| Formula | Method | Remark | Adsorption energy from the free atom (negative if bound) [eV] |
|---|---|---|---|
| a single Cu adatom on two layers of pseudomorphic Ir on Ru(0001) | r2SCAN+rVV10 | this method missed its lab check on metal adatoms; the program warned about an electronic state; the added element's arrangement is assumed | -3.788 |
| Mo monomer on Cu(111) with a quarter of the first-layer atoms replaced by Ga | PBEsol | the same calculation in r2SCAN+rVV10 missed its lab check on metal adatoms; the added element's arrangement is assumed | -2.868 |
| lone Ir adatom on an Zn-doped Ir(111) surface (1/4 of top-layer sites substituted) | PBEsol | the same calculation in r2SCAN+rVV10 missed its lab check on metal adatoms; the added element's arrangement is assumed | -6.635 |
| single Ti adatom on clean TiC(100) | r2SCAN+rVV10 | this method missed its lab check on metal adatoms | -3.756 |
| single Cu adatom on bare α-quartz SiO2(0001), closed by siloxane bridges | PBEsol | the same calculation in r2SCAN+rVV10 missed its lab check on metal adatoms | -0.104 |
| a single Mo adatom on one layer of pseudomorphic Ta on W(110) | RPBE | the same calculation in r2SCAN+rVV10 missed its lab check on metal adatoms; the added element's arrangement is assumed | -4.155 |
| W monomer on Mo(110) with a quarter of the first-layer atoms replaced by Sn | r2SCAN+rVV10 | this method missed its lab check on metal adatoms; the added element's arrangement is assumed | -5.612 |
| single Ir atom adsorbed on Ta(110) at a biaxial strain of −1.5% | RPBE | the same calculation in r2SCAN+rVV10 missed its lab check on metal adatoms | -7.624 |
| Mo adatom on Nb(100) | r2SCAN+rVV10 | this method missed its lab check on metal adatoms | -5.753 |
| Co adatom on Rh(111) | PBEsol | the same calculation in r2SCAN+rVV10 missed its lab check on metal adatoms | -4.402 |
| isolated Ge atom on a single MoS$_{2}$ layer | HSE06+D3(BJ)//r2SCAN+rVV10 | not checked against measurements; functionals disagree on its spin | -1.444 |
| a single F adatom on Ti(0001) | RPBE | not checked against measurements | -6.134 |
| a single Cu adatom on Al(110) | RPBE | the same calculation in r2SCAN+rVV10 missed its lab check on metal adatoms; the adatom is metastable, as it's lower once it enters or rearranges the surface | -3.191 |
| single Cu adatom on clean AlN(10$\bar{1}$0) | PBEsol | the same calculation in r2SCAN+rVV10 missed its lab check on metal adatoms | -2.392 |
| Ru monomer on Co(0001) with a quarter of the first-layer atoms replaced by Ga | r2SCAN+rVV10 | this method missed its lab check on metal adatoms; the added element's arrangement is assumed | -4.587 |
| a single Ru adatom on Pt(111) | r2SCAN+rVV10 | this method missed its lab check on metal adatoms; the program warned about an electronic state | -4.816 |
| Ru adatom on Au(111) | RPBE | the same calculation in r2SCAN+rVV10 missed its lab check on metal adatoms | -2.561 |
| Cu adatom on Hf(0001) | PBEsol | the same calculation in r2SCAN+rVV10 missed its lab check on metal adatoms | -3.954 |
| a single Co adatom on bare TiN(100) | RPBE | the same calculation in r2SCAN+rVV10 missed its lab check on metal adatoms; the program warned about an electronic state; functionals disagree on its spin | -1.846 |